Within LAK on r2SCAN geometries, an O atom (bonded to 2 Ga and 1 Zn; to 2 Ga and 2 Zn without the defect; 3.35 Å from the defect) at an O vacancy (charge +2; the missing O was bonded to 1 In, 1 Ga and 2 Zn; nearest metals Zn at 1.9 Å, Ga at 2.4 Å, Zn at 2.5 Å, In at 2.6 Å and Ga at 3.4 Å) in non-crystalline InGaZnO₄ (remark: such values missed their lab check; a learned potential made the glass; includes a lasting rearrangement of the glass) is found to have a quadrupole coupling C_Q of ¹⁷O of -4.81 MHz.